Pb4SbAsBr2 in I-4m2 by AM05 -> atomic volume 32 Å³/atom
Ga3Al2P2Sb3 in I-4m2, in the unit cell of Ga3Al2As2Sb3 by PBEsol -> average nearest-neighbor distance 2.541 Å, avg. NN distance at the P site (4 neighbors) 2.475 Å
MoP in P6_3/mmc by HSE06 -> density of electronic states g(E) within roughly 0.4 eV on either side of the Fermi level 0.337 states/eV per atom, arithmetic mean of the Voigt and Reuss shear moduli 168.7 GPa, E_VRH 411.9 GPa, ν (Hill average) 0.221, aggregate compressional wave velocity VP 7.939 km/s, isotropic aggregate VS 4.752 km/s
MnPtZn2 in I4/mmm, at 3 GPa by PBEsol -> atomic volume 13 Å³/atom